Calculated properties

CaMgCu (No. 129)
functional: PBEsol+D3(BJ)
DOS near E<sub>F</sub> (about ±0.4 eV): 0.580 states/eV per atom

Zr<sub>4</sub>AlC<sub>2</sub>Sb (No. 187), neutral vacancy on the Sb sublattice (V<sub>Sb</sub>), simulation box of 32 atoms
functional: rev-vdW-DF2
DOS near E<sub>F</sub> (about ±0.4 eV): 0.477 states/eV per atom

NiGe<sub>2</sub> (No. 225)
functional: LAK
DOS near E<sub>F</sub> (about ±0.4 eV): 0.340 states/eV per atom

Ta<sub>2</sub>Si (No. 62), neutral vacancy on the Ta sublattice (V<sub>Ta</sub>) (9-fold site), simulation box of 24 atoms
functional: AM05
DOS near E<sub>F</sub> (about ±0.4 eV): 0.402 states/eV per atom

NiAs-type IrSb, Cu atom occupying an Ir lattice site (Cu<sub>Ir</sub>), 1 of 24 replaced
functional: DFT (r2SCAN)
DOS near E<sub>F</sub> (about ±0.4 eV): 0.446 states/eV per atom

V<sub>2</sub>WB<sub>6</sub> (No. 191)
functional: WC
DOS near E<sub>F</sub> (about ±0.4 eV): 0.456 states/eV per atom

rock-salt ZrN (Fm-3m), In substituting for Zr, 1 in 16
functional: DFT (r2SCAN)
DOS near E<sub>F</sub> (about ±0.4 eV): 0.295 states/eV per atom

Pd<sub>3</sub>B (No. 62), Ag atom occupying a Pd lattice site (Ag<sub>Pd</sub>) (14-fold site), Ag doping level: 8.33%
functional: LAK
DOS near E<sub>F</sub> (about ±0.4 eV): 0.357 states/eV per atom

Hf4SiN2 (Cmcm), neutral Si vacancy, 42-atom cell
functional: SG4
DOS near E<sub>F</sub> (about ±0.4 eV): 0.386 states/eV per atom

ordered V<sub>3</sub>W<sub>0.5</sub>Mo<sub>0.5</sub> (No. 123)
functional: TM
DOS near E<sub>F</sub> (about ±0.4 eV): 1.398 states/eV per atom

ScPdNi4 (F-43m), Y substituting for Sc, 1 in 4
functional: optPBE-vdW
DOS near E<sub>F</sub> (about ±0.4 eV): 1.371 states/eV per atom

TiMo2TaSe8 (Pmm2), Sb substituting for Mo (site 2 of 2), 1 in 8
functional: optB88-vdW
DOS near E<sub>F</sub> (about ±0.4 eV): 0.502 states/eV per atom

Cs<sub>2</sub>TaBr<sub>6</sub> (No. 225), neutral vacancy on the Cs sublattice (V<sub>Cs</sub>), simulation box of 36 atoms
functional: DFT-PBEsol
DOS near E<sub>F</sub> (about ±0.4 eV): 0.751 states/eV per atom

Co2NiAl5 (R-3m)
functional: TM
DOS near E<sub>F</sub> (about ±0.4 eV): 0.785 states/eV per atom
near-E<sub>F</sub> spin polarization: -49.09 %
maximum spin magnetic moment on a single atom: 1.453 μB

ordered Sn<sub>1.5</sub>Ge<sub>2.5</sub>C (No. 44), P atom occupying a Ge lattice site (P<sub>Ge</sub>) (next to 2 Ge and 2 Sn), 1 of 25 replaced
functional: DFT (r2SCAN)
DOS near E<sub>F</sub> (about ±0.4 eV): 0.176 states/eV per atom

Sr2AlIn (Cm)
functional: r2SCAN+D4
DOS near E<sub>F</sub> (about ±0.4 eV): 0.620 states/eV per atom

La3Pd2NiSn3 (P31m), Al substituting for Sn, 1 in 9
functional: HISS
DOS near E<sub>F</sub> (about ±0.4 eV): 0.265 states/eV per atom

Zr<sub>3</sub>Nb<sub>2</sub>Ge<sub>3</sub> (No. 193)
functional: HSE12
DOS near E<sub>F</sub> (about ±0.4 eV): 0.401 states/eV per atom

La<sub>2</sub>RuAgC (No. 123), neutral La-on-Ru antisite (La<sub>Ru</sub>), simulation box of 30 atoms
functional: DFT-PBEsol
DOS near E<sub>F</sub> (about ±0.4 eV): 0.658 states/eV per atom

LaIr<sub>2</sub>PdAl<sub>4</sub> (No. 166), Cd atom occupying an Al lattice site (Cd<sub>Al</sub>) (13-fold site), 1 of 16 replaced
functional: DFT (r2SCAN)
DOS near E<sub>F</sub> (about ±0.4 eV): 0.376 states/eV per atom

Yb2CdS4 (I41/amd), neutral Cd vacancy, 28-atom cell
functional: r2SCAN+D4
remark: doubtful: the average over energy may be far from the value at the Fermi level itself, and can even change the other way
DOS near E<sub>F</sub> (about ±0.4 eV): 2.757 states/eV per atom

La<sub>7</sub>Ir<sub>3</sub> (No. 186)
functional: HISS
DOS near E<sub>F</sub> (about ±0.4 eV): 0.860 states/eV per atom

LiYbW<sub>2</sub>O<sub>8</sub> (No. 13)
functional: HSE12s
DOS near E<sub>F</sub> (about ±0.4 eV): 0.233 states/eV per atom

Ba<sub>3</sub>Bi<sub>4</sub>O<sub>12</sub> (No. 204)
functional: SG4
DOS near E<sub>F</sub> (about ±0.4 eV): 0.086 states/eV per atom

LiSr<sub>4</sub>Fe<sub>3</sub>O<sub>12</sub> (No. 229)
functional: DFT (r2SCAN)
DOS near E<sub>F</sub> (about ±0.4 eV): 0.323 states/eV per atom
maximum spin magnetic moment on a single atom: 2.591 μB

infinite-layer SrCuO<sub>2</sub> (No. 123)
functional: SOGGA
DOS near E<sub>F</sub> (about ±0.4 eV): 0.215 states/eV per atom

NbV<sub>7</sub>Pd (No. 44)
functional: WC
DOS near E<sub>F</sub> (about ±0.4 eV): 1.096 states/eV per atom

TaMoS<sub>3</sub>Se (No. 156)
functional: r2SCAN+SOC
DOS near E<sub>F</sub> (about ±0.4 eV): 0.330 states/eV per atom

MoPAs (No. 12), Se atom occupying a P lattice site (Se<sub>P</sub>), 1 of 12 replaced
functional: optB88-vdW
DOS near E<sub>F</sub> (about ±0.4 eV): 0.352 states/eV per atom

Cu<sub>3</sub>Ag<sub>3</sub>Al<sub>2</sub> (No. 25)
functional: DFT (LDA)
DOS near E<sub>F</sub> (about ±0.4 eV): 0.294 states/eV per atom

NbNiB (No. 189), Ti atom occupying a Nb lattice site (Ti<sub>Nb</sub>), 1 of 9 replaced
functional: DFT (r2SCAN)
remark: doubtful: the average over energy may be far from the value at the Fermi level itself, and can even change the other way
DOS near E<sub>F</sub> (about ±0.4 eV): 0.594 states/eV per atom

Ti<sub>3</sub>TaIn<sub>2</sub> (No. 123)
functional: DFT (r2SCAN)
DOS near E<sub>F</sub> (about ±0.4 eV): 0.793 states/eV per atom